We ran HSE06 + Boltzmann transport with a constant mean free path on B2 AlRu (at the r2SCAN equilibrium geometry) (remark: not checked against measurements) and found that its transverse ordinary magnetoresistance Δρ/ρ_0 (three-axis mean, B × mean free path = 100 T·nm) is 0.59 %, its transverse ordinary magnetoresistance Δρ/ρ_0 (three-axis mean, B × mean free path = 1000 T·nm) is 13 %, its orbital magnetoresistance with field parallel to current (average of three axes, B times mean free path = 100 T nm) is 0.17 % and its orbital magnetoresistance with field parallel to current (average of three axes, B times mean free path = 1000 T nm) is 2.5 %.
When BaCd11 (I4_1/amd, tetragonal) (at the r2SCAN equilibrium geometry) is calculated with r2SCAN + Boltzmann transport with a constant mean free path (remark: not checked against measurements), the transverse ordinary magnetoresistance Δρ/ρ_0 (three-axis mean, B × mean free path = 100 T·nm) is 4.8 %, the transverse ordinary magnetoresistance Δρ/ρ_0 (three-axis mean, B × mean free path = 1000 T·nm) is 75 %, the orbital magnetoresistance with field parallel to current (average of three axes, B times mean free path = 100 T nm) is 2.5 % and the orbital magnetoresistance with field parallel to current (average of three axes, B times mean free path = 1000 T nm) is 25 %.